Calculated properties

compound, case, functional, remark, energy of the parent bulk crystal relative to the bulk monoclinic (P21/c) phase [meV per cation]
a free-standing (011) film of 8 cation layers cut from polar orthorhombic (Pca21) Hf0.5Zr0.5O2, "polar axis c, Hf and Zr in alternate planes, bare", LDA on r2SCAN+rVV10 geometries, not checked against measurements, 43.3
Pbcn ZrO2 (110) slab in vacuum (6 cation layers), "indexed with a = 5.0 Å, b = 5.6 Å, c = 5.2 Å, no adsorbates, symmetry imposed", one-shot HSE06 on r2SCAN+rVV10 orbitals and geometries, not checked against measurements, 108.6